{"formula": "Sc4PAs3", "sg": "Cmmm, No. 65", "case": "under uniaxial strain of -1.5% in the [010] direction", "xc": "DFT (PBEsol)", "electronic density of states near the Fermi level (within about 0.2 eV) [states/eV per atom]": 0.141, "E_strain [meV/atom]": 3.071, "tension-positive uniaxial stress [GPa]": -3.491}
{"formula": "Ta3Rh5", "sg": "Cmmm", "xc": "HSE06 hybrid DFT", "electronic density of states near the Fermi level (within about 0.2 eV) [states/eV per atom]": 0.457}
{"formula": "Cd2Zn3S4Se", "sg": "I-4m2, No. 119", "xc": "vdW-DF2", "CBM effective mass [m0]": 0.09}
{"formula": "Cs2Au2Zn2Te3Se", "sg": "Cm, No. 8", "xc": "DFT (PBEsol)", "formation energy [eV per atom]": -0.58}
{"formula": "Mg3MoW2Rh6", "sg": "Cmmm, No. 65", "xc": "r2SCAN+rVV10", "electronic density of states near the Fermi level (within about 0.4 eV) [states/eV per atom]": 0.569}
{"formula": "SrGeO2", "sg": "Pmmn", "xc": "DFT (PBEsol)", "bulk modulus B0 [GPa]": 40}
{"formula": "Cs2Li4PSb", "sg": "Pmm2, No. 25", "xc": "QSGW", "computed minimum direct band gap [eV]": 1.984}
{"formula": "Hf2FeCu", "sg": "Fm-3m, No. 225", "xc": "DFT (PBEsol)", "Debye temperature ΘD from the average sound velocity [K]": 270.4}
{"formula": "CSe", "sg": "Pnma, No. 62", "case": "at p = 1 GPa", "xc": "r2SCAN+D3(BJ)", "computed minimum direct band gap [eV]": 2.318}
{"formula": "ZrPtSn", "sg": "F-43m", "case": "+3% uniaxial strain along [001], other dimensions held", "xc": "r2SCAN meta-GGA", "computed minimum direct band gap [eV]": 1.785}
{"formula": "AlGaSe3", "sg": "Cc, No. 9", "xc": "DFT-LDA", "formation energy [eV per atom]": -0.68}
{"formula": "KH2I", "sg": "Pmmn, No. 59", "xc": "r2SCAN+D3(BJ)", "CBM effective mass [m0]": 0.49}
{"formula": "NbMnTe4", "sg": "P2/m, No. 10", "xc": "r2SCAN+rVV10", "minimum optical phonon frequency ω_min at the Γ point (imaginary modes negative) [1/cm]": 36.79}
{"formula": "Pt3Ge2", "sg": "P-3m1, No. 164", "xc": "HSE06 hybrid DFT", "computed VBM–CBM gap [eV]": 0.00}
{"formula": "V3Li", "sg": "Cmmm", "xc": "MS-B86bl", "formation energy [eV per atom]": 0.19}
{"formula": "CaTaIr2Al", "sg": "I-4m2", "case": "on the lattice of CaZrIr2Al", "xc": "HSE12s", "computed VBM–CBM gap [eV]": 0.00}
{"formula": "Mg5Ni", "sg": "P4/mmm", "xc": "EAM (force field)", "remark": "doubtful: it relaxed to a cell whose proportions differ from the given one's by over 8%", "volume [Å³/atom]": 20.8}
{"formula": "Cs2CaMgAs2", "sg": "P-4m2, No. 115", "xc": "r2SCAN meta-GGA", "formation energy [eV per atom]": -0.94}
{"formula": "VNbC", "sg": "R3m, No. 160", "xc": "DFT (PBEsol)", "formation energy [eV per atom]": -0.43}
{"formula": "Pb2CuO2F2", "sg": "I4/mmm, No. 139", "case": "at the lattice parameters of Ba2CuO2F2", "xc": "vdW-DF2", "electronic density of states near the Fermi level (within about 0.2 eV) [states/eV per atom]": 0.133}
{"formula": "La2Ni2AsP", "sg": "P-6m2, No. 187", "xc": "r2SCAN meta-GGA", "ρλ along the c-axis [10⁻¹⁶ Ω m²]": 61.54}
{"formula": "TaNi", "sg": "Cmcm", "xc": "DFT-LDA", "computed VBM–CBM gap [eV]": 0.00}
{"formula": "TaS2IBr", "sg": "P-1", "xc": "vdW-DF3-opt2", "formation energy [eV per atom]": -0.96}
{"formula": "Ca3SeC3", "sg": "Cmmm, No. 65", "case": "+1.5% uniaxial deformation along [010], cell otherwise fixed", "xc": "r2SCAN meta-GGA", "remark": "without LO-TO splitting", "maximum zone-center phonon frequency (no LO-TO splitting) [1/cm]": 1656}
{"formula": "IrCu", "sg": "Pm-3m, No. 221", "xc": "DFT-LDA", "electronic density of states near the Fermi level (within about 0.2 eV) [states/eV per atom]": 1.706, "mean magnitude of the group velocity on the Fermi surface [10⁵ m/s]": 3.214, "modulus of rigidity (Hill average) [GPa]": 63.04, "isotropic Young's modulus in the Voigt–Reuss–Hill (VRH) scheme [GPa]": 176.3, "C11 [GPa]": 304.6, "C12 [GPa]": 282.9}
{"formula": "LiTiRhPb", "sg": "F-43m", "xc": "AM05", "Poisson's ratio from the Hill-averaged bulk and shear moduli": 0.334, "vL (polycrystal) [km s⁻¹]": 4.448, "polycrystalline transverse sound velocity [km s⁻¹]": 2.220, "Debye temperature ΘD from the average sound velocity [K]": 294.3}
{"formula": "Cd2Hg2SeTe3", "sg": "P3m1, No. 156", "xc": "HSE06 hybrid DFT", "computed minimum direct band gap [eV]": 0.259}
{"formula": "Sc3Sb2Se", "sg": "Immm, No. 71", "xc": "HSEsol", "volume [Å³/atom]": 22.9}
{"formula": "La4Rh4PbSi3", "sg": "I4mm, No. 107", "xc": "PET-MAD-S 1.6 (machine-learned potential)", "minimum optical phonon frequency ω_min at the Γ point (imaginary modes negative) [1/cm]": 57.81}
{"formula": "BaMnSO", "sg": "P2_1/m, No. 11", "case": "biaxial ε∥ = -1%, (010) plane", "xc": "DFT (PBEsol)", "remark": "doubtful: it relaxed to a cell whose proportions differ from the given one's by over 8%", "volume [Å³/atom]": 18.7}
{"formula": "Zr3TiTa4Si4", "sg": "I4mm, No. 107", "xc": "DFT (PBEsol)", "computed VBM–CBM gap [eV]": 0.00}
{"formula": "Zr4Hf3TiGe4", "sg": "I-42m, No. 121", "case": "at the lattice parameters of Zr4TiNb3Ge4", "xc": "DFT (PBEsol)", "minimum optical phonon frequency ω_min at the Γ point (imaginary modes negative) [1/cm]": 69.45}